Simulation summary

Formula	Symmetry	Theory	Result
AlGaMgAgLiS5	P2_1	HSE06	formation enthalpy -1.13 eV atom⁻¹
V3RuSi8	P4/mmm	LDA	magnetic moment 0.00 μB per atom